Computed values

MgHg2Cd2Se5 (I-4m2) by r2SCAN+rVV10 -> 11 component of the elastic stiffness tensor in Voigt notation 77.1 GPa, 12 component of the elastic stiffness tensor in Voigt notation 34.4 GPa, 13 component of the elastic stiffness tensor in Voigt notation 47.9 GPa, 33 component of the elastic stiffness tensor in Voigt notation 62.0 GPa, 44 component of the elastic stiffness tensor in Voigt notation 21.3 GPa, 66 component of the elastic stiffness tensor in Voigt notation 7.9 GPa